Simulation summary

formula, symmetry, case, theory, remark, result
ZnInGaO4, R3m, "Be on Zn's site, ordered model, neutral, 1e20 defects/cm³", PBEsol (partly with r2SCAN force constants) + T-matrix and Boltzmann transport, "the same calculation in r2SCAN missed its lab check; the real, disordered material conducts heat much less well", mean defect-induced phonon scattering rate at 0.5 THz 0.023 ns⁻¹; mean defect-induced phonon scattering rate at 1 THz 0.32 ns⁻¹; mean defect-induced phonon scattering rate at 1.5 THz 1.9 ns⁻¹; mean defect-induced phonon scattering rate at 2 THz 3.0 ns⁻¹
wurtzite aluminum nitride, #186, "Ni_Al, charge state -1, 2 unpaired electrons, free-carrier scattering neglected, defect concentration 1 × 10²⁰ cm⁻³", PBEsol (partly with r2SCAN force constants) + T-matrix and Boltzmann transport, "the same calculation in r2SCAN missed its lab check on dopants that give free carriers; the defect's scattering is probably a little low; leaves out scattering by the defect's spin or reorientation; from a small supercell, whose images affect the defect strongly; sensitive to a small gap between the defect's levels", mean defect-induced phonon scattering rate at 2 THz 2.4 ns⁻¹; mean defect-induced phonon scattering rate at 3 THz 42 ns⁻¹; mean defect-induced phonon scattering rate at 4 THz 200 ns⁻¹; mean defect-induced phonon scattering rate at 6 THz 110 ns⁻¹; mean defect-induced phonon scattering rate at 8 THz 100 ns⁻¹; mean defect-induced phonon scattering rate at 12 THz 100 ns⁻¹
zinc-blende gallium arsenide, #216, "Cr_i, charge state +1, 5 unpaired electrons, free-carrier scattering neglected, defect concentration 1 × 10²⁰ cm⁻³", HSE06 (partly with r2SCAN force constants) + T-matrix and Boltzmann transport, the same calculation in r2SCAN missed its lab check on dopants that give free carriers; the defect's scattering is probably a little low; leaves out scattering by the defect's spin or reorientation, mean defect-induced phonon scattering rate at 0.5 THz 0.021 ns⁻¹; mean defect-induced phonon scattering rate at 1 THz 0.56 ns⁻¹; mean defect-induced phonon scattering rate at 1.5 THz 8.1 ns⁻¹; mean defect-induced phonon scattering rate at 2 THz 63 ns⁻¹; mean defect-induced phonon scattering rate at 3 THz 32 ns⁻¹; mean defect-induced phonon scattering rate at 4 THz 130 ns⁻¹
silicon-I, -, "Se_Si, neutral charge state, defect density 1×10²⁰ cm⁻³", HSE06 (partly with r2SCAN force constants) + T-matrix and Boltzmann transport, "the same calculation in r2SCAN missed its lab check; rough, as its electronic state depends on the k-points; the force constants are rough", mean defect-induced phonon scattering rate at 1 THz 0.46 ns⁻¹; mean defect-induced phonon scattering rate at 1.5 THz 2.8 ns⁻¹; mean defect-induced phonon scattering rate at 2 THz 13 ns⁻¹; mean defect-induced phonon scattering rate at 3 THz 320 ns⁻¹; mean defect-induced phonon scattering rate at 4 THz 170 ns⁻¹; mean defect-induced phonon scattering rate at 6 THz 160 ns⁻¹
zinc-blende boron phosphide, -, "H_P, 1×10²⁰ defects per cm³ in the -1 charge state, 1 unpaired spin each, H displaced from the lattice site, without phonon-carrier scattering", PBEsol (partly with r2SCAN force constants) + T-matrix and Boltzmann transport, "the same calculation in r2SCAN missed its lab check on dopants that give free carriers; leaves out scattering by the defect's spin or reorientation; from a small supercell, whose images affect the defect strongly", mean defect-induced phonon scattering rate at 1.5 THz 0.55 ns⁻¹; mean defect-induced phonon scattering rate at 2 THz 1.9 ns⁻¹; mean defect-induced phonon scattering rate at 3 THz 13 ns⁻¹; mean defect-induced phonon scattering rate at 4 THz 69 ns⁻¹; mean defect-induced phonon scattering rate at 6 THz 190 ns⁻¹; mean defect-induced phonon scattering rate at 8 THz 150 ns⁻¹
4H-silicon carbide, -, "As_i, 4H, neutral, total moment 1 μB, 1×10²⁰ defects per cm³", r2SCAN + T-matrix and Boltzmann transport, this method missed its lab check; leaves out scattering by the defect's spin or reorientation, mean defect-induced phonon scattering rate at 2 THz 1.2 ns⁻¹; mean defect-induced phonon scattering rate at 3 THz 8.8 ns⁻¹; mean defect-induced phonon scattering rate at 4 THz 69 ns⁻¹; mean defect-induced phonon scattering rate at 6 THz 350 ns⁻¹; mean defect-induced phonon scattering rate at 8 THz 210 ns⁻¹; mean defect-induced phonon scattering rate at 12 THz 140 ns⁻¹